First-principles data

With RPBE, we obtain for Ir on Pd(111) in pseudomorphic registry (remark: the same calculation in r2SCAN+rVV10 missed its lab check on wetting; the program warned about an electronic state; the slab's magnetism may be an artefact) a layer-resolved formation energy per atom, ML 2, relative to unstrained bulk metal of -0.07 eV and a layer-resolved formation energy per atom, ML 3, relative to unstrained bulk metal of -0.03 eV.